Computed values

- decomposition of chemisorbed or physisorbed CH3C(CH2)NC to surface-bound CH3C(CH)NC and H on Ni/Si-terminated NiSi(111): r2SCAN+rVV10//rev-vdW-DF2 (remark: not checked against measurements; the surface itself rearranges) surface reaction energy ΔE, each adsorbate in its own cell 0.13 eV
- amorphous SiO2 with 4.1 OH per nm², reaction O-H* + Ru(acac)3 → O-Ru(acac)2* + Hacac (Ru(acac)3 = tris(acetylacetonato)ruthenium) at a full inhibitor layer of acetic acid (bound by AcOH + OH* → C2H3O2* + H2O; 3.4 per nm²), 1.45 nm² cell: r2SCAN+rVV10 (remark: not checked against measurements; one patch of a glass that a learned potential made; the slab has a lower form) energy of the adsorbed products relative to the separated reactants 0.62 eV, reaction energy between isolated reactants and isolated products 0.97 eV